{"formula": "tetragonal BiTeS2O (100) surface", "sg": "P4/nmm", "case": "film thickness 11.8 Å", "xc": "DFT (LDA)", "work function [eV]": 4.85}
{"formula": "rhombohedral In3GaN4", "sg": "R-3m", "case": "neutral Ga-on-In antisite defect (site 2 of 2), 32-atom simulation cell, with respect to the elemental phases", "xc": "DFT-PBEsol", "formation energy [eV]": -0.31}
{"formula": "MgF2", "case": "slab model of the (110) surface, thickness ≈ 10 Å, Cl substituted for the outermost F", "xc": "DFT-HSE06", "calculated band gap [eV]": 4.21}
{"formula": "ScCuSe2", "case": "slab model of the (110) surface, ~11 Å thick, indexed on the ordered crystal's axes, outermost Se replaced by Te", "xc": "DFT-HSE06", "calculated band gap [eV]": 1.51}
{"formula": "rhombohedral In3Al5P8", "sg": "R3m", "case": "neutral P vacancy (site 6 of 8), 48-atom simulation cell, with respect to the elemental phases", "xc": "DFT-PBEsol", "formation energy [eV]": 4.09}
{"formula": "trigonal Cd6S2Se3Te", "sg": "P3m1", "case": "neutral native Se interstitial, 48-site supercell", "xc": "DFT-PBEsol", "calculated gap between filled and empty levels [eV]": 0.016}
{"formula": "triclinic Ca2MoN3", "sg": "P-1", "xc": "MACE-MPA-0+D3(BJ) (machine-learned potential)", "lowest optical phonon at the zone centre (negative if imaginary) [cm⁻¹]": 89.11}
{"formula": "monoclinic TiTa2VSi8", "sg": "C2", "case": "neutral Si vacancy (next to 4 Si, 2 Ta, 1 Ti and 1 V), 36-atom simulation cell, with respect to the elemental phases", "xc": "DFT-PBEsol", "formation energy [eV]": 0.38}
{"formula": "trigonal BaSrPt (11-20) surface", "sg": "P3m1", "case": "film thickness 11.0 Å", "xc": "DFT-HSE06", "remark": "doubtful: it includes the strain energy of another functional's geometry", "surface energy [J/m2]": 0.51}
{"formula": "monoclinic Pb3Zr2TiO9", "sg": "Cm", "case": "Ag substituting for Pb (7-fold site), 1 in every 9 substituted", "xc": "DFT-PBEsol", "net spin moment of the cell [μB]": 1, "largest spin moment on one atom [μB]": 0.314}
{"formula": "tetragonal ZrTiFe2 (110) surface", "sg": "P4/mmm", "case": "film thickness 4.3 Å", "xc": "PBEsol+DMFT", "largest lasting moment of a d shell in the paramagnet [μB]": 0.752, "largest instantaneous moment of a d shell [μB]": 1.923, "mass enhancement of the quasiparticles": 1.732}
{"formula": "Mo4NiCuAl10", "sg": "Pmmm", "case": "neutral Mo vacancy (site 2 of 3), 32-atom cell", "xc": "HISS", "density of states within about 0.4 eV of the Fermi level [states/eV per atom]": 0.161}
{"formula": "monoclinic TaMoSe4", "sg": "Pm", "case": "2D sheet, 2L", "xc": "rVV10", "density of states within about 0.2 eV of the Fermi level [states/eV per atom]": 0.610}
{"formula": "cubic Np4SO3", "sg": "Pm-3m", "case": "Br substituting for S, 1 in every 4 substituted", "xc": "PBEsol+U", "remark": "doubtful", "density of states within about 0.4 eV of the Fermi level [states/eV per atom]": 0.522, "spin polarisation near the Fermi level [%]": 23.77}
{"formula": "Zr4GaSi", "case": "slab model of the (101) surface, ~8 Å thick, indexed on the ordered crystal's axes, outermost Ga replaced by Al", "xc": "DFT-HSE06", "density of states within about 0.2 eV of the Fermi level [states/eV per atom]": 0.656}
{"formula": "tetragonal CaTaIr (100) surface", "sg": "P4/nmm", "case": "film thickness 4.5 Å", "xc": "DFT-r2SCAN", "density of states within about 0.2 eV of the Fermi level [states/eV per atom]": 1.071}